Calculated properties

Compound, Case, Method, Remark, Result
bare Rh(111), "ordered monolayer of the thiol C12H23F3S (R-SH → RS* + ½ H2, R = 12,12,12-trifluorododecyl), 4.6 molecules per nm², 2 per cell", BEEF-vdW on rev-vdW-DF2 geometries, this kind of calculation missed its lab check; such changes were mostly too negative, coating-induced work function change 0.37 eV
pristine Ta(110), "ordered monolayer of the carboxylic acid C7H6O2 (R-COOH → RCOO* + ½ H2, R = phenyl), Γ = 3.72 molecules nm⁻², 2/cell", rev-vdW-DF2, "this kind of calculation missed its lab check; such changes were mostly too negative; a carboxylate has bent over, and binds through its carbon too", coating-induced work function change -1.29 eV
bare MgO(100), "ordered monolayer of the sulfonic acid C4H10O3S (R-SO3H → RSO3* + H*, R = butyl, H* on a surface anion), 4.55 molecules per nm², 2 per cell", optB88-vdW on rev-vdW-DF2 geometries, this kind of calculation missed its lab check; such changes were mostly too negative, "work function shift ΔΦ on coating (vacuum-level step, excluding band bending) 1.34 eV"
bare Ni(111), "ordered monolayer of the alcohol C10H5F17O (R-OH → RO* + ½ H2, R = 1H,1H,2H,2H-perfluorodecyl), 2.4 molecules per nm², 1 per cell", BEEF-vdW on rev-vdW-DF2 geometries, this kind of calculation missed its lab check; such changes were mostly too negative, coating-induced work function change -0.63 eV
clean rutile GeO2 (110) surface, "ordered monolayer of the carboxylic acid C7H6O2 (R-COOH → RCOO* + H*, R = phenyl, H* on a surface anion), Γ = 3.74 molecules nm⁻², 2/cell", rev-vdW-DF2, this kind of calculation missed its lab check; sensitive to the slab's thickness; such changes were mostly too negative, "work function shift ΔΦ on coating (vacuum-level step, excluding band bending) -2.81 eV"
clean rutile SnO2 (110) surface, "ordered monolayer of the amine C8H19N (R-NH2 → RNH2*, R = octyl), Γ = 2.33 molecules nm⁻², 1/cell", BEEF-vdW on rev-vdW-DF2 geometries, this kind of calculation missed its lab check; sensitive to the slab's thickness; such changes were mostly too negative, "work function shift ΔΦ on coating (vacuum-level step, excluding band bending) -2.18 eV"
pristine Cu(110), "ordered monolayer of the phosphonic acid C18H39O3P (R-PO(OH)2 → RPO3H* + ½ H2, R = octadecyl), Γ = 3.19 molecules nm⁻², 2/cell", BEEF-vdW on rev-vdW-DF2 geometries, this kind of calculation missed its lab check; such changes were mostly too negative; a thicker slab binds a little more weakly, coating-induced work function change -0.91 eV
pristine Ti(0001), "ordered monolayer of the phosphonic acid C18H39O3P (R-PO(OH)2 → RPO3H* + ½ H2, R = octadecyl), Γ = 3.37 molecules nm⁻², 1/cell", rev-vdW-DF2, "this kind of calculation missed its lab check; r2SCAN+rVV10's magnetism here may be an artefact; such changes were mostly too negative; a packing with broken molecules is lower, so the layer may not last; without spin, though the layer may be magnetic", coating-induced work function change -1.90 eV
bare hex-La2O3(0001), "ordered monolayer of the carboxylic acid C19H38O2 (R-COOH → RCOO* + H*, R = octadecyl, H* on a surface anion), Γ = 4.99 molecules nm⁻², 2/cell", optB88-vdW on rev-vdW-DF2 geometries, this kind of calculation missed its lab check; such changes were mostly too negative; includes a rearrangement of the surface, "work function shift ΔΦ on coating (vacuum-level step, excluding band bending) -0.37 eV"
bare (110) surface of RuAl, "ordered monolayer of the thiol C12H26S (R-SH → RS* + ½ H2, R = dodecyl), Γ = 3.99 molecules nm⁻², 1/cell", optB88-vdW on rev-vdW-DF2 geometries, this kind of calculation missed its lab check; r2SCAN+rVV10's magnetism here may be an artefact; such changes were mostly too negative; noisy by about 0.05 eV, coating-induced work function change -1.21 eV
bare (10-10) surface of AlN, "ordered monolayer of the phosphonic acid C12H27O3P (R-PO(OH)2 → RPO3H* + H*, R = dodecyl, H* on a surface anion), Γ = 2.59 molecules nm⁻², 2/cell", BEEF-vdW on rev-vdW-DF2 geometries, "this kind of calculation missed its lab check; such changes were mostly too negative; protons moved, so the layer isn't quite the equation's product", "work function shift ΔΦ on coating (vacuum-level step, excluding band bending) 1.28 eV"
(-111) face of bare monoclinic ZrO2, "ordered monolayer of the amine C6H7N (R-NH2 → RNH2*, R = phenyl), Γ = 2.25 molecules nm⁻², 1/cell", r2SCAN+rVV10 on rev-vdW-DF2 geometries, this kind of calculation missed its lab check; such changes were mostly too negative, "work function shift ΔΦ on coating (vacuum-level step, excluding band bending) -1.13 eV"